orthorhombic Fr$_4$AuCl$_3$ [Cmmm] was studied in r²SCAN+rVV10 shifted to the HSE06 gap, where its onset of direct absorption at 1 per μm equals 3.91 eV, its calculated onset above band gap equals 0.28 eV, its onset of direct absorption at 10 per μm equals 4.01 eV, its direct absorption at 589 nm equals 0.00 per μm and its efficiency of an ideal solar cell 0.5 μm thick by direct absorption equals 0.1 %.
Na2ZnV2O7 [P-421m] was studied in r²SCAN shifted to the HSE06 gap, where its onset of direct absorption at 1 per μm equals 4.92 eV, its calculated onset above band gap equals 0.02 eV, its onset of direct absorption at 10 per μm equals 5.25 eV, its direct absorption at 589 nm equals 0.00 per μm and its efficiency of an ideal solar cell 0.5 μm thick by direct absorption equals 0.0 %.
Within r²SCAN shifted to the HSE06 gap, monoclinic Rb$_2$SrPuO$_4$ [P2/m] is found to have an onset of direct absorption at 1 per μm of 3.47 eV, a calculated onset above band gap of 0.13 eV, an onset of direct absorption at 10 per μm of 5.19 eV, a direct absorption at 589 nm of 0.00 per μm and an efficiency of an ideal solar cell 0.5 μm thick by direct absorption of 1.1 %.
BaMgNiF7 [P21/c] was studied in r²SCAN+U shifted to the HSE06 gap, where its onset of direct absorption at 1 per μm equals 3.19 eV, its calculated onset above band gap equals 0.08 eV, its onset of direct absorption at 10 per μm equals 4.96 eV, its direct absorption at 589 nm equals 0.00 per μm and its efficiency of an ideal solar cell 0.5 μm thick by direct absorption equals 2.4 %.